## Cs2PtI2Br4 [I4/mmm]
r2SCAN+rVV10 results
electron effective mass: 0.43 electron masses

## monoclinic Rb₅SrNbP₄ [Cc, No. 9]
r2SCAN+rVV10 results
electron effective mass: 3.30 electron masses

## AlH3 [R-3c]
DFT (r2SCAN) results
electron effective mass: 0.34 electron masses

## C18H12F4MnN2O6 [P-1]
r2SCAN+rVV10 results
electron effective mass: 3.90 electron masses

## Rb5GaCl6 [C2/m]
r2SCAN+rVV10 results
electron effective mass: 1.30 electron masses

## cubic EuInF₆ [Fm3̄m, No. 225]
DFT (r2SCAN) results
electron effective mass: 12.00 electron masses

## orthorhombic Rb₃NbPo₂Se₂ [Fmm2, No. 42]
r2SCAN+rVV10 results
electron effective mass: 1.10 electron masses

## Sr2CdRhO6 [P21/c]
DFT (r2SCAN) results
electron effective mass: 6.20 electron masses

## trigonal SrAg₂Te₂ [P3̄m1, No. 164]
r2SCAN+rVV10 results
electron effective mass: 0.15 electron masses

## Er2O2S [P-3m1]
DFT (r2SCAN) results
electron effective mass: 0.67 electron masses

## TlPt2Se3 [P-3m1]
DFT (r2SCAN) results
electron effective mass: 0.39 electron masses

## rhombohedral Li₄Sc₃GaS₈ [R3̄m, No. 166]
DFT (r2SCAN) results
electron effective mass: 0.38 electron masses